DFT results

HSEsol gives trigonal TiHf2S4Se2 (P-3m1) a calculated bandgap energy of 0.5 eV.

PBE predicts that orthorhombic Y4HfZrO10 (Amm2) has an E_form of -3.6 eV per atom.

PET-OMat-S (machine-learned potential) gives monoclinic In8Sb5As3 (Pm) (remark: without LO-TO splitting) an ω_max(Γ) of 196 cm⁻¹.

PET-OMat-S (machine-learned potential) gives rhombohedral Cr2AlNbS6 (R3) a bulk elastic modulus of 73 GPa.

PBE predicts that HfZrO4 (P-4m2) (+1.6% uniaxial strain along [001]) has an a-axis length of 3.600 Å, a lattice constant c of 5.339 Å, a crystal density of 8.008 g/cc, an average nearest-neighbor distance ⟨d_NN⟩ of 2.066 Å, a minimum distance from Hf to its nearest neighbors of 2.060 Å and a maximum first-shell Hf–neighbour separation r_max of 2.060 Å.

PBEsol predicts that trigonal Cd2Mg2S3Se (P3m1) has a crystal density of 3.793 g/cc, an average nearest-neighbor distance ⟨d_NN⟩ of 2.496 Å, an a-axis length of 4.123 Å, a lattice constant c of 13.34 Å and an average distance from the Mg site to its 4 nearest neighbors of 2.510 Å.

PBE gives cubic CoCu2 (Fm-3m) an E_form of 0.7 eV per atom.

LDA (VWN) gives orthorhombic Ti3Zn (Pmm2) an average DOS within approximately ±0.2 eV of the Fermi level of 1.063 states/eV per atom and an average band velocity magnitude at E_F of 1.533 10⁵ m/s.

MACE-MPA-0 (machine-learned potential) predicts that monoclinic In2Al4N3As3 (Cm) has a V/N of 18 Å^3/atom.

PBE predicts that tetragonal YBi2O4Cl (P4/mmm) has an ε(0) of 29.

optB88-vdW gives monoclinic TiRu3O8 (C2/m) (uniaxial [001] strain of -3%) an average DOS within approximately ±0.4 eV of the Fermi level of 0.709 states/eV per atom, a strain-induced change in total energy of 2.200 meV per atom and a uniaxial normal stress (compression negative) of -2.106 GPa.

Experiment gives KBr (Fm-3m) a static permittivity of 4.78 (298 K, at 2 MHz). PBEsol gives CsCl-type KBr an ε(0) of 9.

r2SCAN gives YInF6 (P4/mmm) (+1.5% biaxial strain in the (110) plane, other dimensions held) an average nearest-neighbor distance ⟨d_NN⟩ of 2.120 Å, a minimum distance from In to its nearest neighbors of 2.078 Å and a maximum first-shell In–neighbour separation r_max of 2.145 Å.

PBEsol gives rhombohedral Zn5S3Se2 (R3m) (+3% [11-20]/[1-100] shear strain) an average nearest-neighbor distance ⟨d_NN⟩ of 2.349 Å, a minimum distance from S to its nearest neighbors of 2.315 Å and a maximum first-shell S–neighbour separation r_max of 2.358 Å.

PBE+U predicts that tetragonal MnO (I-4m2) (under biaxial strain of +1.5% in the (001) plane, other dimensions fixed) has a magnetic moment per atom of 0.0 Bohr magnetons per atom.

r2SCAN predicts that GaAlAsBi (I212121) (+2% biaxial strain in the (001) plane, other dimensions held) has a strain-induced change in total energy of 8.065 meV per atom and an average in-plane stress (tensile positive) of 2.304 GPa.

Experimentally, GaP (F-43m) has a bulk modulus of 89 GPa (cubic). r2SCAN predicts that GaP has a bulk elastic modulus of 90 GPa.

PBE gives a sheet of InCr2FeO4I4 (remark: not the ground state) an average nearest-neighbor distance ⟨d_NN⟩ of 2.280 Å, a separation of the outermost nuclei along the surface normal of 5.935 Å, an a-axis length of 3.923 Å, a length of lattice vector b of 7.245 Å and an average distance from the I site to its 2 nearest neighbors of 2.769 Å.

LDA predicts that orthorhombic HfTi2NbSi8 (Amm2) (remark: doubtful: it includes the strain energy of another functional's geometry) has an E_form of -0.6 eV per atom.

HSE06@PBE predicts that orthorhombic Mg3HgO4 (Cmmm) ((100)-plane biaxial strain: -1.5%) has a calculated bandgap energy of 2.2 eV.

PBE+D3(BJ) gives CuPt-ordered In2AsSb a V/N of 32 Å^3/atom.

LDA predicts that VZrS2Se2 (P-3m1) has an average DOS within approximately ±0.2 eV of the Fermi level of 0.446 states/eV per atom, a spin polarization near the Fermi level of 55.61 % and a max. atomic spin moment m_s of 1.066 μ_B.

PBEsol predicts that monoclinic B4N3P (Cm) ((001)-plane biaxial strain: -1.5%) has an electron effective mass of 0.43 m0.

PBE gives NaBaZrBiO6 (F-43m) a calculated bandgap energy of 0.9 eV.